First-principles data

* free pair of neutral neon and iron atoms, lowest electronic state found: scalar-relativistic r2SCAN E(next) − E(lowest) for the electron configurations found at R = 1.8 Å 0.27 eV, E(next) − E(lowest) for the electron configurations found at R = 2 Å 0.19 eV, E(next) − E(lowest) for the electron configurations found at R = 2.2 Å 0.16 eV, E(next) − E(lowest) for the electron configurations found at R = 2.4 Å 0.14 eV, E(next) − E(lowest) for the electron configurations found at R = 2.6 Å 0.10 eV, E(next) − E(lowest) for the electron configurations found at R = 2.8 Å 0.06 eV
* free pair of neutral fluorine and barium atoms, lowest electronic state found: scalar-relativistic r2SCAN E(next) − E(lowest) for the electron configurations found at R = 0.8 Å 0.53 eV, E(next) − E(lowest) for the electron configurations found at R = 0.9 Å 0.67 eV, E(next) − E(lowest) for the electron configurations found at R = 1 Å 0.73 eV, E(next) − E(lowest) for the electron configurations found at R = 1.1 Å 0.81 eV, E(next) − E(lowest) for the electron configurations found at R = 1.2 Å 0.91 eV